DFT-r2SCAN gives a sulfur atom occupying an oxygen lattice site paired with interstitial copper in monoclinic HfO2 (space group P2_1/c, No. 14) (in its lowest form at each charge) (remark: not checked against measurements) a relaxation volume (charge +2, Fermi level at the valence band top) of 11.2 Å³ and a relaxation volume (charge +2, Fermi level at the conduction band bottom) of 12.9 Å³. DFT-r2SCAN gives Be on Ga's site next to Ti on Ga's site in beta-Ga2O3 (space group C2/m) (in its lowest form at each charge) (remark: not checked against measurements) a relaxation volume (charge -1, Fermi level at the valence band top) of -3.5 Å³ and a relaxation volume (charge -1, Fermi level at the conduction band bottom) of -10.8 Å³. DFT-r2SCAN predicts that a magnesium atom occupying an aluminum lattice site paired with interstitial copper in alpha-Al2O3 (space group R-3c, No. 167) (in its lowest form at each charge) (remark: not checked against measurements) has a relaxation volume (charge +1, Fermi level at the valence band top) of 13.7 Å³ and a relaxation volume (charge +1, Fermi level at the conduction band bottom) of 21.7 Å³. DFT-r2SCAN gives a boron atom occupying a silicon lattice site paired with a vanadium atom occupying a silicon lattice site in 4H-SiC (space group P6_3mc, No. 186) (in its lowest form at each charge) (remark: not checked against measurements) a relaxation volume (charge -1, Fermi level at the valence band top) of -2.6 Å³, a relaxation volume (charge -1, Fermi level at the conduction band bottom) of -3.0 Å³, a slope of the formation energy with tensile biaxial strain in the (001) plane (charge -1, Fermi level at the valence band top) of 73 meV/%, a slope of the formation energy with tensile strain under uniaxial stress along [100] (charge -1, Fermi level at the valence band top, minimum over orientations) of 21 meV/% and a slope of the formation energy with tensile strain under uniaxial stress along [100] (charge -1, Fermi level at the valence band top, maximum over orientations) of 43 meV/%.